formula & case & method & remark & molecular adsorption energy (negative if bound) [eV] \\
\hline
bare TiN(100) & tricarbonyl(2,3-dimethylbutadiene)ruthenium adsorbed on a full inhibitor layer of acetic acid (bound by AcOH → C2H3O2* + ½ H2; 5.6 per nm²), 1.78 nm² cell & r2SCAN+rVV10 & not checked against measurements; its electronic state is in doubt & -0.46 \\